First-principles data

Task: estimate the r2SCAN+rVV10 on r2SCAN geometries result for borosilicate glass with four B for every 15 Si, containing one interstitial Ru atom (charge +2, Fermi level at mid-gap, mean over cells' lowest sites) (remark: not checked against measurements; the glass is a bond-switching model).
Answer: solution energy (against bulk Ru) 6.81 eV and solution energy (against a free Ru atom) 0.14 eV

Q: What does RPBE on r2SCAN geometries give for Ru on the N site (Ru_N) in Ta2N (tantalum heminitride) (space group No. 162) (the lowest of the inequivalent sites, rich limits set by the pure elements or spontaneous vacancies, ignoring other compounds) (remark: not checked against measurements)?
A: The solution energy (Ta-rich, Ru from bulk Ru) is 4.14 eV and the solution energy (N-rich, Ru from bulk Ru) is 6.49 eV.

Q: What does HSE06 on r2SCAN geometries give for Tl interstitial in hydrogenated amorphous silicon carbonitride (a-SiCN:H, 39 at.% H) (charge +3, Fermi level at mid-gap, mean over cells' lowest sites) (remark: not checked against measurements; the glass is a bond-switching model; this method may prefer other sites)?
A: The solution energy (against a free Tl atom) is 3.71 eV.

Q: What does RPBE on r2SCAN geometries give for Cu on the C site (Cu_C) in TaC (tantalum(IV) carbide) (space group No. 225) (remark: not checked against measurements)?
A: The solution energy (against bulk Cu and diamond) is 3.25 eV.

Q: What does RPBE on r2SCAN geometries give for Ag on N's site in TaN (space group P-6m2) (remark: not checked against measurements; may not be converged with the cell's size)?
A: The solution energy (against bulk Ag and N2) is 11.56 eV.

Task: estimate the RPBE on r2SCAN geometries result for Ru on the C site (Ru_C) in TiC (titanium(IV) carbide) (space group No. 225) (remark: not checked against measurements).
Answer: solution energy (against bulk Ru and diamond) 5.62 eV

Task: estimate the r2SCAN on r2SCAN+rVV10 geometries result for one Ne atom in glassy AlN (at one cell's lowest site, centred 2.47 Å from the nearest atom of the undisturbed glass, closest contact Ne to Al 2.52 Å) (remark: not checked against measurements; a learned potential made the glass).
Answer: solution energy (from the free gas, negative if bound) 0.53 eV

Task: estimate the RPBE on r2SCAN geometries result for the Ti interstitial (Ti_i) in MoSi2 (moly disilicide) (space group No. 139) (remark: not checked against measurements; may not be converged with the cell's size).
Answer: solution energy (against bulk Ti) 5.53 eV

Task: estimate the r2SCAN+rVV10 on rescaled r2SCAN geometries result for Cl at a vacancy trap site in W (wolfram) (space group No. 229) (Cl next to 9 W, including the vacancy's formation, Cl taken from Cl2 gas) (remark: not checked against measurements).
Answer: solution energy (without zero-point energy) 4.36 eV and solution energy (with zero-point energy from r2SCAN) 4.38 eV

Q: What does optB86b-vdW on r2SCAN geometries give for a substitutional Si atom (Si_Ru) in Ru (elemental ruthenium) (space group No. 194) (remark: not checked against measurements)?
A: The solution energy (against bulk Si) is -0.44 eV.

Task: estimate the RPBE on r2SCAN geometries result for an extra Mo atom in amorphous Ti38B25N37 (relaxed from the largest voids, mean over sites) (remark: not checked against measurements; a learned potential made the glass; the glass settled further at some sites).
Answer: solution energy (against bulk Mo) 0.46 eV

Task: estimate the PBE0-D3(BJ) on r2SCAN+rVV10 geometries result for one NH3 molecule in hydrogenated amorphous silicon carbon nitride (SiCN:H) with 39 at.% H (model composition Si36N22C28H54) (at one cell's lowest site, centred 2.51 Å from the nearest atom of the undisturbed glass, closest contact H to H 2.26 Å) (remark: not checked against measurements; the glass is a bond-switching model).
Answer: solution energy (from the free gas, negative if bound) -0.51 eV

Task: estimate the r2SCAN+rVV10 result for one H2 molecule in densified amorphous SiO2 network (at one cell's lowest site, centred 2.64 Å from the nearest atom of the undisturbed glass, closest contact H to O 2.47 Å) (remark: not checked against measurements; the glass is a bond-switching model).
Answer: solution energy (from the free gas, negative if bound) -0.07 eV and zero-point correction to the solution energy 0.12 eV

Q: What does r2SCAN+rVV10 on r2SCAN geometries give for aluminum interstitial in methylated silica glass (SiCOH) with two methyls per three silicon atoms (charge +2, Fermi level at mid-gap, mean over cells' lowest sites) (remark: not checked against measurements; the glass is a bond-switching model)?
A: The solution energy (against bulk Al) is 3.32 eV and the solution energy (against a free Al atom) is -0.42 eV.

Q: What does r2SCAN+rVV10 give for one N2 molecule in glassy Si3N4 (at one cell's lowest site, centred 2.61 Å from the nearest atom of the undisturbed glass, closest contact N to Si 2.21 Å) (remark: not checked against measurements; a learned potential made the glass; for the intact gas, which may also react with the glass)?
A: The solution energy (from the free gas, negative if bound) is 0.57 eV and the zero-point correction to the solution energy is 0.08 eV.

Q: What does PBE0-D3(BJ) on r2SCAN+rVV10 geometries give for one Kr atom in H-free amorphous silicon oxycarbide with 9 at.% C (Si42C10O64 model) (at one cell's lowest site, centred 3.48 Å from the nearest atom of the undisturbed glass, closest contact Kr to O 3.49 Å) (remark: not checked against measurements; the glass is a bond-switching model)?
A: The solution energy (from the free gas, negative if bound) is -0.36 eV.

Task: estimate the rev-vdW-DF2 on r2SCAN+rVV10 geometries result for one Ar atom in amorphous silicon nitride with 20 at.% incorporated H (SiN:H, simulated as Si44N62H26) (at one cell's lowest site, centred 2.19 Å from the nearest atom of the undisturbed glass, closest contact Ar to H 2.46 Å) (remark: not checked against measurements; the glass is a bond-switching model).
Answer: solution energy (from the free gas, negative if bound) 0.30 eV

Task: estimate the PBEsol on r2SCAN geometries result for Ni on the W site (Ni_W) in WN (tungsten mononitride) (space group No. 221) (remark: not checked against measurements).
Answer: solution energy (against bulk Ni and bulk W) 2.58 eV

Q: What does PBEsol on rescaled r2SCAN geometries give for one P atom captured by the Sc monovacancy in Al3Sc (scandium trialuminide) (space group No. 221) (P next to 8 Al and 1 Sc, including the vacancy's formation, P taken from PH3 with release of H2, removed Sc referred to the pure element) (remark: not checked against measurements)?
A: The solution energy (without zero-point energy) is 2.71 eV and the solution energy (with zero-point energy from r2SCAN) is 2.52 eV.

Q: What does RPBE on rescaled r2SCAN geometries give for the S interstitial (S_i) in TiAl (titanium monoaluminide) (space group No. 123) (most stable site, S next to 4 Ti and 2 Al, S taken from H2S with release of H2) (remark: not checked against measurements; run without spin, though r2SCAN would give the crystal moments)?
A: The solution energy (without zero-point energy) is 0.84 eV and the solution energy (with zero-point energy from r2SCAN) is 0.79 eV.

Task: estimate the DFT (r2SCAN) result for W on the Si site (W_Si) in TaSi2 (tantalum disilicide) (space group No. 180) (rich limits set by the pure elements or spontaneous vacancies, ignoring other compounds) (remark: not checked against measurements).
Answer: solution energy (Ta-rich, W from bulk W) 1.95 eV and solution energy (Si-rich, W from bulk W) 2.64 eV

Task: estimate the optB86b-vdW on r2SCAN geometries result for Mg on the Ni site (Mg_Ni) in NiAl (nickel monoaluminide) (space group No. 221) (rich limits set by the pure elements or spontaneous vacancies, ignoring other compounds) (remark: not checked against measurements).
Answer: solution energy (Ni-rich, Mg from bulk Mg) 2.08 eV and solution energy (Al-rich, Mg from bulk Mg) 1.02 eV

Q: What does PBEsol on r2SCAN geometries give for an additional sodium atom in the amorphous Ta2N matrix (relaxed from the largest voids, mean over sites) (remark: not checked against measurements; a learned potential made the glass; the glass settled further at some sites)?
A: The solution energy (against bulk Na) is 1.62 eV.

Q: What does DD-PBE0 on r2SCAN geometries give for an additional yttrium atom in the amorphous Si4O5N2 matrix (charge +2, Fermi level at mid-gap, mean over cells' lowest sites) (remark: not checked against measurements; a learned potential made the glass)?
A: The solution energy (against a free Y atom) is -4.78 eV.